Simulation summary

compound & case & functional & remark & result \\
\hline
[WO$_2$(OH)$_2$(H$_2$O)$_2$](aq) + H$_3$PO$_4$(aq) = [WO$_2$(H$_2$PO$_4$)(OH)(H$_2$O)$_2$](aq) + H$_2$O & ligand, in any protonation state: phosphate & ωB97M-V/SMD//B3LYP-D4 with no outer waters & not checked against measurements, and ωB97M-V/SMD's mean absolute error on binding constants is 8.1 log units & log10 of the equilibrium constant at 25 °C 2.8; standard Gibbs energy of reaction at 25 °C -15.9 kJ/mol \\
the aqueous equilibrium [TaO(OH)3(H2O)2] + CH4N2O ⇌ [Ta(CH4N2O)(OH)5] + H2O & ligand, in any protonation state: urea & r2SCAN-D4/SMD//B3LYP-D4 with no outer waters & not checked against measurements, and ωB97M-V/SMD's mean absolute error on binding constants is 8.1 log units & log10 of the equilibrium constant at 25 °C 2.6 \\